First-principles data

We ran rev-vdW-DF2 on O in place of one Al atom in the top plane of the Al/Ir-terminated IrAl(110) surface (O relaxes off the site) (remark: this method missed its lab check on pure metals) and found that its substitution energy (O taken from gaseous H2O minus H2, Al returned to solid Al) is 3.40 eV.

We ran rev-vdW-DF2//r2SCAN+rVV10 on the reaction Mo(CO)6 → Mo(CO)5* + CO at a full inhibitor layer of butylphosphonic acid (bound by BuPO3H2 + OH* → PC4H10O3* + H2O; 5.4 per nm²), less one molecule per cell, on a-Al$_2$O$_3$ with a surface OH coverage of 7.2 per nm² (lateral cell area: 1.11 nm²) (remark: not checked against measurements; from a constrained structure, not a true saddle; one patch of a glass that a learned potential made; the reference layer relaxed to a lower form; the slab has a lower form) and found that its transition-state energy (relative to the separated reactants) is 4.79 eV and its activation barrier (from the adsorbed state) is 5.28 eV.

We ran PBE0-D3(BJ)//ωB97X-D3(BJ) on the product complex (PC) for the ligand exchange NbBr$_5$(g) + Al(CH$_3$)$_2$Cl(g) → NbBr$_4$Cl(g) + Al(CH$_3$)$_2$Br(g) (in the singlet electronic state) (remark: not checked against measurements) and found that its enthalpy at 298 K relative to the separated reactants is -87.4 kJ/mol.

We ran transition-state theory on rev-vdW-DF2//r2SCAN+rVV10 on the reaction [C5HF6O2]* + Hf(NMe2)4 → NMe2* + [C5HF6O2]Hf(NMe2)3 (Hf(NMe2)4 = tetrakis(dimethylamido)hafnium) at a full inhibitor layer of hexafluoroacetylacetone (enol) (bound by Hhfac + NH2* → C5HO2F6* + NH3; 1.7 per nm²), less one molecule per cell, on amorphous Si3N4 with 4.3 NH2 and 4.3 NH per nm² (1.16 nm² cell, gas at 10 Pa) (remark: not checked against measurements; from a constrained structure, not a true saddle; its edge-sharing tetrahedra may be unusually reactive; one patch of a glass that a learned potential made; the slab has a lower form; with estimated vibrations) and found that its log10 of the rate constant of the reaction from the adsorbed state in s⁻¹ (250 °C) is -13.4.